Calculated properties

formula, symmetry, theory, result
BaThBr6, Pmma, r²SCAN+rVV10, "rms displacement at 298 K (Br, a) 0.129 Å; rms displacement at 298 K (Br, b) 0.126 Å; rms displacement at 298 K (Br, c) 0.125 Å"
ZrPbS3, Pnma, DFT-r2SCAN, "rms displacement at 298 K (Pb, a) 0.151 Å; rms displacement at 298 K (Pb, b) 0.122 Å; rms displacement at 298 K (Pb, c) 0.190 Å; rms displacement at 298 K (Zr, a) 0.122 Å; rms displacement at 298 K (Zr, b) 0.090 Å; rms displacement at 298 K (Zr, c) 0.113 Å"